Calculated properties

optB88-vdW//rev-vdW-DF2 predicts that the step NiCl2* + H* → NiCl* + HCl* on Ni2Al3(10-11) with Al termination (remark: this method puts whole depositions too far uphill) has a reaction energy for separately adsorbed reactants and products of 2.07 eV.